{"formula": "bare Cu(111)", "case": "reaction [C4H11O3Si]* + Ru(tmm)(CO)3 → [C4H11O3Si]Ru(tmm)(CO)2* + CO (Ru(tmm)(CO)3 = tricarbonyl(trimethylenemethane)ruthenium) at a full inhibitor layer of butyltrihydroxysilane (bound by Si(nBu)(OH)3 → SiC4H11O3* + ½ H2; 5.4 per nm²), 1.48 nm² cell", "xc": "optB88-vdW//r2SCAN+rVV10", "remark": "not checked against measurements; from a constrained structure, not a true saddle; the reference layer relaxed to a lower form", "ETS relative to the separated reactants [eV]": 5.91, "activation barrier relative to the adsorbed state [eV]": 6.33}
{"formula": "hydroxylated monoclinic HfO2(-111) surface with 2.3 terminal and 2.3 bridging OH groups per nm²", "case": "reaction O-H* + Ru(tmm)(CO)3 → O-Ru(CO)3(tmm·H)* (Ru(tmm)(CO)3 = tricarbonyl(trimethylenemethane)ruthenium), in-plane cell area 1.31 nm²", "xc": "ωB97M-V//r2SCAN+rVV10", "remark": "r2SCAN+rVV10 missed its lab check on barriers; a lower path may exist; the reference surface relaxed to a lower form; the surface rearranged as it relaxed", "ETS relative to the separated reactants [eV]": 0.65}
{"formula": "amorphous SiO2 with 4.1 OH/nm²", "case": "trihydrido(trimethylamine)aluminium adsorbed on a full inhibitor layer of (dimethylamino)trimethylsilane (bound by SiMe3(NMe2) + H* → SiC3H9* + C2H7N; 2.8 per nm²), in-plane cell area 1.45 nm²", "xc": "transition-state theory on HSE06-D3(BJ)//r2SCAN+rVV10", "remark": "not checked against measurements; one patch of a glass that a learned potential made; the slab has a lower form; with estimated vibrations", "log10 of the rate constant for non-dissociative desorption in s⁻¹ at 150 °C": 12.0, "log10 of the rate constant for non-dissociative desorption in s⁻¹ at 250 °C": 12.9}
{"formula": "clean W(110) surface", "case": "reaction MoCl5 → MoCl4* + Cl* at a full inhibitor layer of octylphosphonic acid (bound by OctPO3H2 → PC8H18O3* + ½ H2; 5.4 per nm²), less one molecule per cell,, supercell area 1.48 nm², p_gas = 10 Pa", "xc": "transition-state theory on rev-vdW-DF2//r2SCAN+rVV10", "remark": "not checked against measurements; an inhibitor lifts off the surface, over an unknown barrier; from a constrained structure, not a true saddle; includes a rearrangement of the surface; other bonds change too; the adsorbed precursor is ionized, so this holds only at about one per cell; the inhibitors move aside, over an unknown barrier; the reference layer relaxed to a lower form; the top may be a constrained point on the way into the layer; the top may be too high; with estimated vibrations", "activation energy for reaction out of the adsorbed state from the Arrhenius equation at 400 °C [eV]": 1.30, "common logarithm of the forward reaction rate coefficient (per second, from the adsorbed state) at 400 °C": 2.0}
{"formula": "bare TiN(100)", "case": "reaction ZrCl4 → ZrCl3* + Cl* at a full inhibitor layer of aniline (bound by aniline → C6H6N* + ½ H2; 4.5 per nm²), 1.78 nm² cell", "xc": "r2SCAN+rVV10", "remark": "not checked against measurements; other bonds change too; the inhibitors move aside, over an unknown barrier; the top may be a constrained point on the way into the layer", "ETS relative to the separated reactants [eV]": 1.14, "inhibitor-induced shift in transition-state energy (inhibited minus uninhibited surface, each at its best site) [eV]": 3.51}
{"formula": "bare Ru(10-10)", "case": "tetrakis(dimethylamido)hafnium adsorbed on a full inhibitor layer of aniline (bound by aniline → C6H6N* + ½ H2; 3.3 per nm²), less one molecule per cell,, 0.92 nm² cell", "xc": "transition-state theory on optB88-vdW//r2SCAN+rVV10", "remark": "not checked against measurements; crowded by its periodic images; its electronic state is in doubt; r2SCAN+rVV10's magnetism here may be an artefact; with estimated vibrations", "Arrhenius parameter Ea of molecular desorption at 250 °C [eV]": 1.33, "log10 of the rate constant for non-dissociative desorption in s⁻¹ at 150 °C": 3.3, "log10 of the rate constant for non-dissociative desorption in s⁻¹ at 250 °C": 6.3, "log10 of the rate constant for non-dissociative desorption in s⁻¹ at 350 °C": 8.4}